compound; symmetry; system; theory; remark; result
β-Si3N4; -; substitutional C on the N site (C_N), N site, CN = 3 (Si), d_avg = 1.73 Å, M = 1 μB (q = 0), 0 μB (q = -1), metastable at q = -1; hybrid DFT (HSE06); -; "offset ΔQ of the potential energy curve minima for charge states 0 and -1 0.97 amu^½ Å; maximum atomic displacement between charge states 0 and -1 0.10 Å"
Si; -; vacancy-O pair (V_Si–O_i), total spin moment of 1 μB in the +1 charge state and 0 μB in the 0 charge state; DFT (r2SCAN); one charge would lose its carrier to a band; "offset ΔQ of the potential energy curve minima for charge states +1 and 0 4.49 amu^½ Å; maximum atomic displacement between charge states +1 and 0 0.48 Å"
baddeleyite-type HfO2; -; substitutional N on the O site (N_O), O site, CN = 3 (Hf), d_avg = 2.08 Å, M = 1 μB (q = +6), 0 μB (q = +5), metastable at q = +5; HISS; "it has rearranged away from the named sites; an unsure charge correction"; "offset ΔQ of the potential energy curve minima for charge states +6 and +5 3.64 amu^½ Å; maximum atomic displacement between charge states +6 and +5 0.42 Å"
InGaZnO4; P2/m; S on O's site, with its cations ordered, on the O site with 2 Ga + 2 Zn neighbours at a mean 2.03 Å, net spin 0 μB at charge +2 and 1 μB at charge +1, in a metastable form at charge +2; hybrid DFT (HSE06); one charge is never the lowest (negative U); "offset ΔQ of the potential energy curve minima for charge states +2 and +1 8.62 amu^½ Å; maximum atomic displacement between charge states +2 and +1 0.67 Å"
C; Fd-3m; vacancy of C, net spin 2 μB at charge 0 and 3 μB at charge -1, in a metastable form at charge 0; hybrid DFT (HSE06); -; "offset ΔQ of the potential energy curve minima for charge states 0 and -1 0.39 amu^½ Å; maximum atomic displacement between charge states 0 and -1 0.04 Å"
low quartz (SiO2); -; substitutional F on the O site (F_O), total spin moment of 1 μB in the 0 charge state and 0 μB in the -1 charge state, with a metastable structure in the 0 charge state; HISS; "one charge is never the lowest (negative U); it has rearranged away from the named sites"; "offset ΔQ of the potential energy curve minima for charge states 0 and -1 8.47 amu^½ Å; maximum atomic displacement between charge states 0 and -1 0.94 Å"
an O vacancy near the interface of SiO2 on Si3N4; -; 5.1 Å into the amorphous SiO2 from interface 1, at a site bonded to 2 Si; hybrid DFT (HSE06); "one site in one model; includes a wider rearrangement of the stack; not converged with the cell's size; this method missed its lab check; includes rebonding"; total mass-weighted displacement, +2/0 19.8 amu^½ Å
4H-SiC; P63mc; Os on Si's site, on the quasi-cubic site of Si, net spin 2 μB at charge +2 and 1 μB at charge +1; HISS; -; "offset ΔQ of the potential energy curve minima for charge states +2 and +1 0.56 amu^½ Å; maximum atomic displacement between charge states +2 and +1 0.04 Å"
Ge vacancy near the interface of pseudomorphic Si0.75Ge0.25 on Si(001); -; at a depth of 3.4 Å in the Si0.75Ge0.25 from interface 1, with 2 Ge + 2 Si as nearest neighbors; hybrid DFT (HSE06); "one site in one model; one charge is only metastable; includes a wider rearrangement of the stack; this method missed its lab check; includes rebonding"; total mass-weighted displacement, +2/0 24.5 amu^½ Å
O-vacancy defect near the interface of an amorphous SiO2 film on amorphous InGaZnO4; -; distance to interface 1 = 3.2 Å, in a-SiO2, Si coordination number 2; hybrid DFT (HSE06); "one site in one model; one charge is only metastable; includes a wider rearrangement of the stack; not converged with the cell's size; this method missed its lab check; includes rebonding"; total mass-weighted displacement, +2/0 27.9 amu^½ Å
wurtzite GaN; P63mc; Mn on Ga's site, net spin 4 μB at charge 0 and 5 μB at charge -1; DD-r²SCAN; -; "offset ΔQ of the potential energy curve minima for charge states 0 and -1 1.21 amu^½ Å; maximum atomic displacement between charge states 0 and -1 0.16 Å"
α-Al2O3; R-3c; interstitial O, net spin 0 μB at charge 0 and 1 μB at charge -1; hybrid DFT (HSE06); one charge is never the lowest (negative U); "offset ΔQ of the potential energy curve minima for charge states 0 and -1 2.78 amu^½ Å; maximum atomic displacement between charge states 0 and -1 0.31 Å"